[r2SCAN with half a core hole] amorphous InGaZnO4 of low density (5.24 g/cm³), O atom (neighbours Ga at 1.85 Å (which has 4 O), Ga at 1.99 Å (5 O), In at 2.23 Å (6 O), In at 2.47 Å (5 O); 3.33 Å from the defect) at an O vacancy (charge +2; the missing O was bonded to 2 Ga and 1 Zn; nearest metals Zn at 2.3 Å, Ga at 2.5 Å, Ga at 2.7 Å, In at 3.3 Å and Ga at 3.8 Å) (remark: such values missed their lab check; a learned potential made the glass; includes a lasting rearrangement of the glass): shift of the onset of the O K-edge absorption (relative to the same atom without the defect) = -0.37 eV, shift of the centroid of the O K-edge absorption (relative to the same atom without the defect) = 0.37 eV
[LAK with a full core hole on r2SCAN geometries] amorphous InGaZnO_x (In/Ga/Zn molar ratio 1/4/1), O atom (of a hydroxyl; neighbours Ga at 1.91 Å (which has 4 O), Zn at 2.19 Å (4 O), In at 2.37 Å (6 O); H at 0.989 Å; 0.99 Å from the defect) at interstitial H (charge +1; as a hydroxyl; nearest metals Ga at 2.3 Å, Zn at 2.3 Å, Ga at 2.4 Å, Ga at 2.5 Å and In at 2.8 Å) (remark: such values missed their lab check; a learned potential made the glass): shift of the onset of the O K-edge absorption (relative to the same atom without the defect) = 2.11 eV, shift of the centroid of the O K-edge absorption (relative to the same atom without the defect) = 1.04 eV